First-principles data

With r2SCAN+U, we obtain for monoclinic UBa3Li2O6 (space group C2/m) a Ba 5d partial density of states at the Fermi level per eV per Ba atom of 0.13, a U 6d partial density of states at the Fermi level per eV per U atom of 0.005, a U 5f partial density of states at the Fermi level per eV per U atom of 0.031 and an O 2p partial density of states at the Fermi level per eV per O atom of 0.009.
Calculations on triclinic In4Bi3S10 (space group P-1) with r2SCAN yield a Pugh's ductility index (B/G) of 2.00, a longitudinal sound velocity of 3.65 km/s, a transverse sound velocity of 2.00 km/s, an average sound velocity of 2.23 km/s, a Debye temperature of 232 K and a minimal lattice thermal conductivity (k_min) of 0.52 W m⁻¹ K⁻¹.
With r2SCAN, we obtain for monoclinic EuK2O3 (space group C2/c) an E_form of -2.05 eV/atom.
With r2SCAN, we obtain for hexagonal AlCu2La (space group P63/mmc) a shear modulus μ of 20.2 GPa, a modulus of elasticity of 55.8 GPa, a Poisson ratio (ν) of 0.38, a volumetric mass density of 6.12 g/cm³, an inverse volume compressibility of 76.0 GPa and a universal anisotropy index A^U of 6.9.
Calculations on rhombohedral Na2HfB2O6 (space group R-3) with r2SCAN yield a minimum B–O interatomic distance of 1.38 Å, a minimum Hf–O interatomic distance of 2.08 Å and a minimum Na–O interatomic distance of 2.36 Å.
Calculations on triclinic SbKr3F11 (space group P-1) with r2SCAN+rVV10 yield a calculated direct gap E_g,dir with spin-orbit coupling included of 2.03 eV.
Calculations on orthorhombic TaNa3S4 (space group Fdd2) with r2SCAN shifted to the HSE06 gap yield a n(0) of 2.11, an ion-clamped dielectric constant of 4.47, a n at 589 nm of 2.23, an optical birefringence (λ → ∞) of 0.021, an optical birefringence at 589 nm of 0.026 and an Abbe number of 13.
With r2SCAN+rVV10, we obtain for Cs3Pm2DySe6 (space group C2/m) a conduction-band effective mass along a of 0.44 m_0, a m_e*[010] of 0.44 m_0 and an effective electron mass along c* of 0.59 m_0.
With r2SCAN, we obtain for tetragonal SnPtPd2 (space group P4/mmm) a Pd 4d partial density of states at the Fermi level per eV per Pd atom of 0.20, a Pt 5d partial density of states at the Fermi level per eV per Pt atom of 0.31, a Sn 5s partial density of states at the Fermi level per eV per Sn atom of 0.001 and a Sn 5p partial density of states at the Fermi level per eV per Sn atom of 0.049.
With r2SCAN, we obtain for rhombohedral TcU3Rb2O12 (space group R-3m) an E_form of -2.84 eV/atom.
With r2SCAN, we obtain for orthorhombic Ag7CaF12 (space group Immm) a principal EFG component V_zz at the Ca site of 4.52 ×10²¹ V/m², a η_Q(Ca) of 0.40, a magnitude of the Ca quadrupole coupling constant of 4.46 MHz and a Ca NQR frequency ν_NQR (highest line) of 0.940 MHz.
Calculations on Sc5HfIn3 (space group P63/mcm) with r2SCAN yield a magnitude of the spin contribution to the hafnium magnetic moment in the presence of SOC of 0.62 μ_B and a net spin moment with SOC of 1.50 μB per formula unit.
With r2SCAN, we obtain for monoclinic Pt5TaTi6 (space group P2/m) an average Bader volume of Ti of 9.8 Å³, an average Bader volume of Ta of 18.9 Å³ and an average Bader volume of Pt of 22.4 Å³.
With r2SCAN, we obtain for triclinic AgOF (space group P-1) an electron effective mass m* of 2.70 m_0.
With r2SCAN, we obtain for monoclinic Ta5ScC6 (space group C2/m) (remark: metallic, and in good metals electrons carry most of the heat) a Pugh's ductility index (B/G) of 1.36, a longitudinal sound velocity of 7.00 km/s, a transverse sound velocity of 4.26 km/s, an average sound velocity of 4.71 km/s, a Debye temperature of 626 K and a minimal lattice thermal conductivity (k_min) of 1.7 W m⁻¹ K⁻¹.
With r2SCAN+U, we obtain for trigonal NiCd2Tl3F9 (space group P-3m1) an E_hull of 0.0 meV per atom, a volumetric mass density of 7.47 g/cm³ and a formation energy with SOC of -2.202 eV/atom.
With r2SCAN+U, we obtain for triclinic Cr3Ca5O13 (space group P1) a mean atomic volume of 13.5 A^3/atom.
With r2SCAN, we obtain for orthorhombic UPd3Rb2S6 (space group Fmmm) a N_v at room temperature of 4.9e+19 cm⁻³, a ΔE to next VB (same spin) of 0.16 eV and a magnitude of the VBM offset between spin channels of 0.85 eV.
With r2SCAN shifted to the HSE06 gap, we obtain for tetragonal NbBiSr2O6 (space group P4mm) a n(0) of 2.11, an ion-clamped dielectric constant of 4.46, a n at 589 nm of 2.20, an optical birefringence (λ → ∞) of 0.039, an optical birefringence at 589 nm of 0.059 and an Abbe number of 17.
Calculations on monoclinic Sn5Fe2Hf4 (space group P2/m) with r2SCAN yield an average net Bader charge per Hf atom of 1.29 e, an average net Bader charge per Fe atom of -1.11 e and an average net Bader charge per Sn atom of -0.59 e.
Calculations on monoclinic RuZnCa2O6 (space group C2/m) with r2SCAN yield a shear modulus μ of 44.9 GPa, a modulus of elasticity of 123 GPa, a Poisson ratio (ν) of 0.37, a volumetric mass density of 4.95 g/cm³, an inverse volume compressibility of 151 GPa and a universal anisotropy index A^U of 1.1.
With r2SCAN+rVV10, we obtain for orthorhombic BiSn2Ba (space group Cmcm) a resistivity × MFP, worst axis of 32.6 ×10⁻¹⁶ Ω m².
With HSE06, we obtain for BiIn3Se6 (space group P21/m) a calculated E_g of 1.69 eV.
Calculations on tetragonal Pt5Mg4Sc (space group P4/mmm) with r2SCAN yield a plasma energy ħω_p of 6.01 eV, a v_F,rms of 8.94 ×10⁵ m/s, a bulk resistivity × electron mean free path of 12.7 ×10⁻¹⁶ Ω m², a plasma frequency along the direction where it is lowest of 4.76 eV, a ħω_p (max) of 6.55 eV and a ρ × λ (best axis) of 10.9 ×10⁻¹⁶ Ω m².